Computed values

ZrNbO4 (C2/m) was studied in HSE06, where its calculated widest gap near the Fermi level equals 2.810 eV and its calculated gap between filled and empty levels equals 1.118 eV.
A neutral Cd vacancy in CdHgZn2S4 (I-4) (32-atom cell) was studied in DD-PBE0 (remark: doubtful: the moment doesn't fit the electron count, so bands are partly filled on this k-mesh), where its calculated widest gap near the Fermi level equals 1.529 eV, its calculated gap between filled and empty levels equals 0.000 eV, its net spin moment of the cell equals 0.754 μB and its largest spin moment on one atom equals 0.135 μB.
Within r2SCAN+rVV10, neutral antisite Ga on the In sublattice (site 3 of 4) in Al₂GaIn₄N₇ (Cm, no. 8) (supercell of 28 atoms) is found to have a calculated widest gap near the Fermi level of 1.012 eV and a calculated gap between filled and empty levels of 1.012 eV.
Within HISS, a neutral Te vacancy (site 1 of 3) in a sheet of WMoSeTe3 (36-atom cell) is found to have a calculated widest gap near the Fermi level of 1.488 eV and a calculated gap between filled and empty levels of 1.488 eV.